r2SCAN+U gives Ni3(AsO4)2 [Cmce] (at 300 K) a frequency below which heat is carried in 100 nm grains (50%) of 98 cm-1 and a frequency below which heat is carried in 100 nm grains (90%) of 209 cm-1.

r2SCAN+rVV10 gives Mg₂Cd₃Se₅ [I-4m2] (at 300 K) a frequency below which heat is carried in 100 nm grains (50%) of 43 cm-1 and a frequency below which heat is carried in 100 nm grains (90%) of 105 cm-1.

r²SCAN gives La₃SbN₂ [Pmmn] (at 300 K) a frequency below which heat is carried in 100 nm grains (50%) of 68 cm-1 and a frequency below which heat is carried in 100 nm grains (90%) of 184 cm-1.

r²SCAN predicts that monoclinic Lu₂O₃ (at 300 K) has a frequency below which heat is carried in 100 nm grains (50%) of 85 cm-1 and a frequency below which heat is carried in 100 nm grains (90%) of 197 cm-1.

r²SCAN predicts that double perovskite Ca₂ScOsO₆ (at 600 K) has a frequency below which heat is carried in 100 nm grains (50%) of 83 cm-1 and a frequency below which heat is carried in 100 nm grains (90%) of 201 cm-1.

r2SCAN+U gives MgNi4O8 [R-3m] (at 600 K) a frequency below which heat is carried in 100 nm grains (50%) of 125 cm-1 and a frequency below which heat is carried in 100 nm grains (90%) of 344 cm-1.

r2SCAN+U predicts that ZnCo₂SbO₆ [P1] (at 300 K) has a frequency below which heat is carried in 100 nm grains (50%) of 81 cm-1 and a frequency below which heat is carried in 100 nm grains (90%) of 200 cm-1.

r²SCAN gives CaGeSiO₅ [C2/c] (at 600 K) a frequency below which heat is carried in 100 nm grains (50%) of 102 cm-1 and a frequency below which heat is carried in 100 nm grains (90%) of 371 cm-1.

r2SCAN+rVV10 gives Tl₂Hg₃S₄ [C2/c] (at 300 K) a frequency below which heat is carried in 100 nm grains (50%) of 23 cm-1 and a frequency below which heat is carried in 100 nm grains (90%) of 130 cm-1.

r2SCAN+U predicts that FeIn2PuO8 [Cmmm] (at 300 K) has a frequency below which heat is carried in 100 nm grains (50%) of 78 cm-1 and a frequency below which heat is carried in 100 nm grains (90%) of 259 cm-1.

r2SCAN+U predicts that Ba₂FeO₃F [P4/nmm] (at 600 K) has a frequency below which heat is carried in 100 nm grains (50%) of 67 cm-1 and a frequency below which heat is carried in 100 nm grains (90%) of 340 cm-1.

r²SCAN predicts that rhombohedral DyOF (at 300 K) has a frequency below which heat is carried in 100 nm grains (50%) of 95 cm-1 and a frequency below which heat is carried in 100 nm grains (90%) of 237 cm-1.